DFT results

Formula & Case & Functional & Remark & Spin-up minus spin-down s-electron count in the atomic PAW sphere [electrons] & p-electron spin moment of the atom within its PAW sphere [electrons] & d-projected spin population within the atomic PAW sphere [electrons] \\
\hline
amorphous InGaZnO$_{4}$ generated with a cooling rate of 270 K/ps & Ga atom (neighbours O at 1.81, 1.87 and 1.89 Å; nearest metal In at 2.93 Å; 2.34 Å from the defect) with the most spin in its sphere at an O vacancy holding one H (charge 0; as H on metal; the missing O was bonded to 1 In, 1 Ga and 2 Zn; nearest metals Zn at 1.7 Å, In at 2.1 Å, Ga at 2.3 Å, Zn at 2.4 Å and In at 3.4 Å) & LAK on r2SCAN geometries & a learned potential made the glass; it may ionize in a larger cell; this form is never the stable one in HSE06 & 0.079 & 0.086 & 0.013 \\